Computed values

Formula  Case  Method  Remark  Result
gas-phase silylation MoH2Cp2 + SiH2Cl2 → MoH(SiHCl2)Cp2 + H2  -  PBE0-D3(BJ)//ωB97X-D3(BJ)  not checked against measurements  reaction enthalpy at 298 K -72.0 kJ/mol
gas-phase oxidative addition Ru(CH3)Cp(CO) + HI → RuH(CH3)CpI(CO)  -  PW6B95-D3(BJ)//ωB97X-D3(BJ)  the same calculation in ωB97M-V missed its lab check on transition metals' reaction enthalpies  reaction enthalpy at 298 K -136.2 kJ/mol
the gas-phase reaction CH3F → CH2F + H  -  ωB97M(2)//PBE0-D3(BJ)  not checked against measurements  reaction enthalpy at 298 K 422.6 kJ/mol
gas-phase insertion WH2Cp2 + SiH2 → WH(SiH3)Cp2  -  PW6B95-D3(BJ)//ωB97X-D3(BJ)  the same calculation in ωB97M-V missed its lab check on transition metals' reaction enthalpies  reaction enthalpy at 298 K -270.2 kJ/mol
the gas-phase reaction RhF3 + SiH4 → RhHF2 + SiH3F  -  r2SCAN-D4//PBE0-D3(BJ)  not checked against measurements  reaction enthalpy at 298 K -180.5 kJ/mol
gas-phase reaction HfCp2Cl2 + NH3 → HfCpCl2(NH2) + CpH  -  ωB97M-V//PBE0-D3(BJ)  not checked against measurements  reaction enthalpy at 298 K 69.5 kJ/mol; Gibbs energy of reaction at 298 K and 1 bar 57 kJ/mol; Gibbs energy of reaction at 500 K and 1 bar 48 kJ/mol; Gibbs energy of reaction at 700 K and 1 bar 39 kJ/mol
gas-phase reaction SiMe(NMe2)3 + H2O → SiMe(NMe2)2(OH) + HNMe2  -  ωB97M(2)//PBE0-D3(BJ)  not checked against measurements  reaction enthalpy at 298 K -43.0 kJ/mol
gas-phase reaction Al(CH3O)(CH3)2 → Al(CH3O)(CH3) + CH3  -  optB88-vdW//PBE0-D3(BJ)  not checked against measurements  reaction enthalpy at 298 K 324.2 kJ/mol
the gas-phase reaction Si(CH3)3(N(CH3)2) → Si(CH3)(N(CH3)2) + C2H6  -  r2SCAN+rVV10//PBE0-D3(BJ)  not checked against measurements  reaction enthalpy at 298 K 214.0 kJ/mol
the gas-phase reaction Ru(acac)3 → Ru(CH3C(O)CHCO)(acac)2 + CH3  acac: acetylacetonate  PBE0-D3(BJ)  not checked against measurements  reaction enthalpy at 298 K 262.7 kJ/mol; reaction entropy at 298 K and 1 bar 154 J/(mol K)
gas-phase reaction MoH2(EtCp)2 → MoH2(EtCp) + EtCp  -  CCSD(T)//PBE0-D3(BJ)  not checked against measurements; a ground state's spin is unsure  reaction enthalpy at 298 K 522.3 kJ/mol
gas-phase reaction Sb(OiPr)3 → Sb(OH)(OiPr)2 + propene  -  PBE0-D3(BJ)  not checked against measurements  reaction enthalpy at 298 K 66.7 kJ/mol; reaction entropy at 298 K and 1 bar 187 J/(mol K)